According to r2SCAN+rVV10, the reaction [C4H4N]* + Hf(NMe2)4 → NMe2* + [C4H4N]Hf(NMe2)3* (Hf(NMe2)4 = tetrakis(dimethylamido)hafnium) at a full inhibitor layer of pyrrole (bound by pyrrole → C4H4N* + ½ H2; 4.0 per nm²), less one molecule per cell, on bare Cu(111) slab (A = 1.48 nm² per cell) has a reacting Hf-N distance at the transition state (shorter of two) of 2.42 angstrom, a reacting Hf-N distance at the transition state (longer of two) of 3.66 angstrom and a transition-state N–Cu distance (reacting atoms) of 1.93 angstrom. At the r2SCAN+rVV10 level, the reaction HfCp(NMe2)3 → Hf(C5H5)(NMe2)2* + NMe2* (HfCp(NMe2)3 = (cyclopentadienyl)tris(dimethylamido)hafnium) at a full inhibitor layer of benzenethiol (bound by PhSH → C6H5* + S* + ½ H2; 2.0 per nm²) on bare W(110) slab (A = 1.48 nm² per cell) (remark: the inhibitors move aside, over an unknown barrier) shows a transition-state Hf–N distance (reacting atoms) of 3.14 angstrom and a transition-state N–W distance (reacting atoms) of 2.18 angstrom.